Within r2SCAN+U, Cm$_{2}$MoO$_{6}$ (P2$_{1}$2$_{1}$2$_{1}$, orthorhombic) is found to have a density of 9.26 g/cm³ and an energy above competing phases of 54 meV/atom.

Within r2SCAN+rVV10, Nb2 Pd1 S6 (C2/m, monoclinic) is found to have a barrier to sliding of 5.44 meV/Å² and a barrier to sliding, at the harder gap if there are two of 5.44 meV/Å².

Ca1 N2 W1 (P6$_{3}$/mmc, hexagonal) was studied in HSE06 hybrid DFT, where its computed band gap equals 0.67 eV.

Within GGA-PBEsol, Pd1 Sr8 (Fm-3m, cubic) is found to have a volume of 47.5 Å³/atom.

Within r2SCAN+rVV10, F1 Ga3 O4 (P-3, trigonal) is found to have a density of 6.03 g/cm³, an energy above competing phases of 24 meV/atom and a cohesive energy of 4.89 eV/atom.

Within HSE06 hybrid DFT, ordered CdSe$_{0.8}$S$_{0.2}$ (P3m1, trigonal) is found to have a computed least direct gap of 1.57 eV.

The (101) surface of Ga3Al5Sb8 (P-4) was studied in r2SCAN+rVV10, where its surface energy equals 0.87 J/m2.

Within r2SCAN+rVV10, Ge1 Mg2 N4 Si1 (Pc, monoclinic) is found to have a shear modulus of 101 GPa and a Young's modulus of 255 GPa.